GGA-PBEsol run on KPb in P4/mmm, tetragonal finished: D(E) averaged from about 0.4 eV below to about 0.4 eV above EF = 0.721 states/eV per atom, direction-averaged Drude plasma frequency = 6.071 eV, Drude plasma frequency for light polarized in the basal plane = 7.325 eV, ρ × λ (directional average) = 12.88 10⁻¹⁶ Ω m², basal-plane resistivity scaling figure of merit (ρ0λ) = 9.139 10⁻¹⁶ Ω m², out-of-plane (c-axis) ρλ product = 70.64 10⁻¹⁶ Ω m²
r²SCAN+SOC run on Zr2CSi in Pmc21, neutral H interstitial, 32-atom cell finished: D(E) averaged from about 0.4 eV below to about 0.4 eV above EF = 0.298 states/eV per atom
GGA-PBEsol run on KHg2 in Imma, orthorhombic, Sr at the K position (SrK), 1-in-8 replacement finished: D(E) averaged from about 0.4 eV below to about 0.4 eV above EF = 0.497 states/eV per atom
rev-vdW-DF2 run on NbMoS4 in P-6m2, hexagonal, Bi at the S position (BiS) (next to 3 Mo), 6.25% Bi-doped finished: D(E) averaged from about 0.4 eV below to about 0.4 eV above EF = 0.486 states/eV per atom